First-principles data

| Compound | Symmetry | System | Functional | Volume [Å³ per atom] |
|---|---|---|---|---|
| VZr3Ti2N6 | P-3m1 | - | PBEsol | 10 |
| tetragonal Nb₃Ru₄Al | I4/mmm, #139 | - | SevenNet-0 (machine-learned potential) | 16 |
| monoclinic Nb₄Ta₃TiSi₄ | C2/m, #12 | - | r2SCAN | 16 |
| orthorhombic SrAuZnSi₂ | F222, #22 | - | vdW-DF | 21 |
| tetragonal WCuPtNi | I4̄m2, #119 | - | PET-OMat-S (machine-learned potential) | 13 |
| orthorhombic Cd₂HgSTe₂ | Imm2, #44 | - | Stillinger-Weber (force field) | 31 |
| hexagonal Ti₄GaB₂S | P6̄m2, #187 | - | TM | 14 |
| monoclinic MgBe₂SeS₂ | Cc, #9 | - | PBEsol | 18 |
| trigonal ordered Sn₀.₂₅Si₀.₇₅ | P3m1, #156 | pressurized to 2 GPa | PET-OMAD-S (machine-learned potential) | 23 |
| RbCdP | P63/mmc | - | HSE06 | 30 |
| Cs2AgCuTe2 | Amm2 | - | HSE06 | 37 |
| trigonal TaV₂SiC₄ | P3m1, #156 | biaxial ε_∥ = -2%, (101̄0) plane | HSE06 | 11 |